Q: What does r2SCAN, harmonic give for ScHf₂Sn [Cmcm] (element: Sc)?
A: The r2SCAN rms vibrational amplitude of Sc per Cartesian direction at 298 K is 0.088 Å.

Task: estimate the HSE06+D3 result for Pt₂Te₂Se [R3̄m] (remark: without scattering by electrons; metallic, and in good metals electrons carry most of the heat; the lattice part leaves out scattering by electrons, so may be too high).
Answer: κ_lat (a axis, 300 K, HSE06 BTE) 12.46 W/mK, κ_lat along the b axis at 300 K from the phonon Boltzmann equation in HSE06 12.46 W/mK, lattice thermal cond. κ_latt ∥ c (T = 300 K, HSE06, Boltzmann eq.) 2.55 W/mK, highest principal lattice thermal conductivity at 300 K from the Peierls–Boltzmann equation with the HSE06 hybrid functional 12.46 W/mK and average isotopically pure lattice thermal conductivity at 300 K (BTE, HSE06) 9.38 W/mK

Q: What does r2SCAN+rVV10 give for the (11-23) surface of Mg3In2Se6 [R3]?
A: The surface energy σ is 0.58 J/m².

Q: What does r2SCAN meta-GGA give for CuMg2GaSe4 [I-42m]?
A: The D_calc is 4.30 g cm⁻³, the decomposition energy (negative if stable) is 30 meV per atom and the cohesive energy of the solid is 3.53 eV atom⁻¹.

Q: What does DD-RSH-CAM with spin-orbit coupling give for Zn₂TaN₃ [Cmc2₁]?
A: The offset of the lowest direct gap above the band gap calculated with DD-RSH-CAM is 0.04 eV.

Q: What does r2SCAN+rVV10 give for Cd5OS4 [I-4m2]?
A: The average volume per atom is 22.8 A^3/atom.

Q: What does r2SCAN meta-GGA give for rock-salt ZrB [Fm3̄m]?
A: The average volume per atom is 14.8 A^3/atom.

Q: What does r2SCAN meta-GGA give for the (11-22) surface of Ti10Si3As3 [P-62m]?
A: The surface energy σ is 1.85 J/m².

Q: What does HSE06 hybrid DFT give for Y₂SnTe₄ [C2/m]?
A: The calculated electronic band gap is 0.87 eV.

Task: estimate the DFT (PBEsol) result for Sr₂CuGa [R3m].
Answer: electron-phonon resistivity at 300 K along the direction of highest conductivity 45.43 μΩ-cm, resistivity anisotropy ρ_max/ρ_min 1.00, electron-phonon resistivity at 77 K in the Ziman approximation 9.28 μΩ-cm, phonon-limited temperature coefficient of resistivity α (300 K) 0.346 % per K, Drude transport lifetime τ_tr at T = 300 K 11.6 fs and Drude plasma frequency ω_p from PBEsol 3.04 eV

Task: estimate the phonons alone in r2SCAN, at 300 K result for CaRuB [P4/nmm].
Answer: r2SCAN electron mean free path at 300 K 9.4 nm

Task: estimate the HSE06 hybrid DFT result for Ba3OTe2 [Pnma].
Answer: calculated electronic band gap 2.48 eV